First-principles data

When Li2BaMg2Si2 [R-3m] is calculated with r²SCAN, the depth of absorption at 30.4 nm by TDDFT is 181.7 nm, the depth of absorption at 58.4 nm by TDDFT is 26.1 nm, the reflectance at 30.4 nm by TDDFT is 0.10 %, the reflectance at 58.4 nm by TDDFT is 1.5 % and the depth of absorption at 30.4 nm over that at 58.4 nm is 7.0.
We ran phonons alone in r²SCAN, at 300 K on Th2CP [R-3m] and found that its mean free path of electrons at 300 K in r2SCAN is 4.0 nm.